DFT results

[DFT-r2SCAN] diffusion of W along the (10-11)[1-210] symmetric tilt GB in hcp Ru (remark: this method missed its lab check): migration barrier of the pair of substitutional W and a vacancy on Ru sites (along [1-210]) = 2.01 eV, migration barrier of the pair of substitutional W and a vacancy on Ru sites (along [10-1-2]) = 2.59 eV